{"formula": "non-crystalline HfO₂ with 6.7 surface OH groups per square nanometer", "case": "GaCl3 adsorbed on a full inhibitor layer of (dimethylamino)trimethylsilane (bound by SiMe3(NMe2) + H* → SiC3H9* + C2H7N; 2.5 per nm²), surface cell area 1.19 nm²", "xc": "ωB97M-V//r²SCAN+rVV10", "remark": "not checked against measurements; one patch of a glass that a learned potential made", "molecular ΔE_ads (negative for binding) [eV]": -2.09}
{"formula": "bare Mo(110)", "case": "reaction [C6H13S]* + Mo(CO)6 → [C6H13S]Mo(CO)5* + CO at a full inhibitor layer of hexanethiol (bound by HexSH → C6H13S* + ½ H2; 5.9 per nm²), 1.54 nm² cell", "xc": "optB88-vdW//r²SCAN+rVV10", "remark": "not checked against measurements; the top may be a constrained point on the way into the layer", "energy of the transition state with respect to the separated reactants [eV]": 5.67}
{"formula": "methylated amorphous SiO2 (a model of SiOCH), with 2.8 Si-CH3 and 1.4 OH per nm²", "case": "reaction O-[C3H9Si]* + AlHMe2 → O-AlHMe* + [C3H9Si]Me (AlHMe2 = hydridodimethylaluminium) at a full inhibitor layer of (dimethylamino)trimethylsilane (bound by SiMe3(NMe2) + H* → SiC3H9* + C2H7N; 0.7 per nm²), 1.45 nm² cell", "xc": "r²SCAN+rVV10", "remark": "not checked against measurements; one patch of a glass that a learned potential made; the slab may have a lower form", "energy of the transition state with respect to the separated reactants [eV]": 0.43, "activation energy from the adsorbed state [eV]": 1.32, "ΔE, separated reactants → adsorbed products [eV]": -0.79, "reaction energy from the separated reactants to the separated products [eV]": -0.38}
{"formula": "clean W(110) surface", "case": "reaction Hf(NEtMe)4 → Hf(NEtMe)3* + NEtMe* (Hf(NEtMe)4 = tetrakis(ethylmethylamido)hafnium) at a full inhibitor layer of aniline (bound by aniline → C6H6N* + ½ H2; 2.7 per nm²), surface cell area 1.48 nm²", "xc": "rev-vdW-DF2//r²SCAN+rVV10", "remark": "not checked against measurements; from a constrained structure, not a true saddle; the inhibitors move aside, over an unknown barrier", "energy of the transition state with respect to the separated reactants [eV]": 2.67, "activation energy from the adsorbed state [eV]": 3.55, "change in transition-state energy on inhibition, inhibited minus uninhibited, most favourable site on each surface [eV]": 5.37}
{"formula": "TiN (100), bare", "case": "reaction Ru(PhEt)(Et-chd) → Ru(PhEt)* + Et-chd* (Ru(PhEt)(Et-chd) = (1-ethyl-1,4-cyclohexadiene)(ethylbenzene)ruthenium) at a full inhibitor layer of trimethoxy(propyl)silane (bound by Si(nPr)(OMe)3 → SiC5H13O2* + CH3O*; 1.7 per nm²), less one molecule per cell,, surface cell area 1.78 nm², p = 10 Pa", "xc": "transition-state theory on r²SCAN+rVV10", "remark": "not checked against measurements; from a constrained structure, not a true saddle; the top may be a constrained point on the way into the layer; with estimated vibrations", "log10 of the prefactor of the reaction from the adsorbed state in s⁻¹ at 250 °C": 13.9, "log10 of the first-order rate constant for reaction of the adsorbed species, in s⁻¹, at 250 °C": 2.9, "log10 of the backward rate constant (s⁻¹) at 250 °C": -6.5, "log10 of the reactive sticking probability at 250 °C": -5.8}
{"formula": "wurtzite-structure (B4) CoO(0001) with 5.7 bridging OH per nm², standing in for the native oxide of cobalt", "case": "H2 adsorbed on a full inhibitor layer of ethanol (bound by EtOH + OH* → C2H5O* + H2O; 5.7 per nm²), surface cell area 1.40 nm², p = 10 Pa", "xc": "transition-state theory on rev-vdW-DF2//r²SCAN+rVV10", "remark": "r2SCAN+rVV10 missed its lab check on layers' densities and losses; includes a rearrangement of the surface; the reference surface relaxed to a lower form; this method nearly closes the oxide's gap", "log₁₀ of the equilibrium fractional surface coverage of the undissociated molecule at 250 °C, reactions excluded": -8.4}
{"formula": "clean Cu(111) surface", "case": "reaction C4H11O3Si* → C4H9* + H2O3Si* at a full inhibitor layer of butyltrihydroxysilane (bound by Si(nBu)(OH)3 → SiC4H11O3* + ½ H2; 5.4 per nm²), surface cell area 1.48 nm²", "xc": "r²SCAN+rVV10", "remark": "this method missed its lab check on layers' densities and losses; the reference surface relaxed to a lower form", "activation barrier [eV]": 2.95}
{"formula": "Ru(0001) + (2×2)-O_hcp at θ = 1/4", "case": "reaction [C6H6N]H* + Ru(EtCp)2 → [C6H6N]Ru(EtCp)* + EtCpH (Ru(EtCp)2 = bis(ethylcyclopentadienyl)ruthenium) at a full inhibitor layer of aniline (bound by aniline → C6H6N* + ½ H2; 4.0 per nm²), surface cell area 1.76 nm²", "xc": "optB88-vdW//r²SCAN+rVV10", "remark": "not checked against measurements; from a constrained structure, not a true saddle", "energy of the transition state with respect to the separated reactants [eV]": 4.50, "activation energy from the adsorbed state [eV]": 5.35}
{"formula": "Si(100)(2×1) saturated with one NH₂/H pair per dimer (all NH₂ on one side of the row)", "case": "MoO2Cl2 adsorbed, surface cell area 1.18 nm², p = 10 Pa", "xc": "transition-state theory on rev-vdW-DF2//r²SCAN+rVV10", "remark": "not checked against measurements", "log₁₀ of the equilibrium fractional surface coverage of the undissociated molecule at 250 °C, reactions excluded": -5.5}
{"formula": "non-crystalline Al₂O₃ with 7.2 surface OH groups per square nanometer", "case": "MoO2Cl2 adsorbed on a full inhibitor layer of (dimethylamino)dimethyl(3,3,3-trifluoropropyl)silane (bound by SiMe2(C2H4CF3)(NMe2) + H* → SiC5H10F3* + C2H7N; 1.8 per nm²), surface cell area 1.11 nm², p = 10 Pa", "xc": "transition-state theory on optB88-vdW//r²SCAN+rVV10", "remark": "not checked against measurements; one patch of a glass that a learned potential made; the slab has a lower form; with estimated vibrations", "log₁₀ of the equilibrium fractional surface coverage of the undissociated molecule at 400 °C, reactions excluded": -9.2}